First-principles data

We ran r2SCAN+U on CuNi12O6(OH)10F4 [C2/m] and found that its volume is 9 Å³ per atom.